Simulation summary

Ba2Si [P-62m]
functional: r²SCAN
bulk modulus: 25 GPa

Cu<sub>3</sub>Cd<sub>2</sub>Zn<sub>2</sub>Al<sub>3</sub>Te<sub>8</sub>Se<sub>2</sub> [C2, no. 5]
functional: r²SCAN
bulk modulus: 54 GPa

Cu<sub>3</sub>SCl<sub>2</sub> [Imm2, no. 44]
functional: r²SCAN
bulk modulus: 58 GPa

Re5RuN2 [Pmm2]
functional: r²SCAN
bulk modulus: 407 GPa

CoGeTeO<sub>6</sub> [Cm, no. 8]
functional: r²SCAN+U
bulk modulus: 202 GPa

CsRbPbS<sub>3</sub> [P-1, no. 2]
functional: r²SCAN
bulk modulus: 15 GPa

LiY<sub>2</sub>SbO<sub>6</sub> [P2<sub>1</sub>/c, no. 14]
functional: r²SCAN
bulk modulus: 110 GPa

W<sub>3</sub>Re<sub>2</sub>O<sub>16</sub> [C2, no. 5]
functional: r²SCAN+U+rVV10
bulk modulus: 35 GPa

Ba<sub>4</sub>Sc<sub>3</sub>TcO<sub>12</sub> [Cmmm, no. 65]
functional: r²SCAN
bulk modulus: 129 GPa

Ca<sub>3</sub>GeSe<sub>2</sub>S<sub>2</sub> [P2<sub>1</sub>, no. 4]
functional: r²SCAN+rVV10
bulk modulus: 50 GPa

InSiAsO<sub>6</sub> [P-31c, no. 163]
functional: r²SCAN
bulk modulus: 211 GPa

Sr<sub>3</sub>LaAs<sub>2</sub>Te [C2, no. 5]
functional: r²SCAN
bulk modulus: 40 GPa

NaCl-type zirconium monophosphide
functional: r²SCAN
bulk modulus: 142 GPa

ZnB4O7 [Cmcm]
functional: r²SCAN
bulk modulus: 237 GPa

monoclinic CaSi<sub>2</sub>O<sub>5</sub>
functional: r²SCAN
bulk modulus: 181 GPa
experiment: bulk modulus = 178.2 GPa (titanite structure, A2/a, isothermal, high-pressure phase, K' fixed at 4, high-pressure X-ray diffraction)

Ta<sub>3</sub>Nb<sub>5</sub>GaGe<sub>7</sub>As<sub>8</sub> [Pm, no. 6]
functional: r²SCAN
bulk modulus: 153 GPa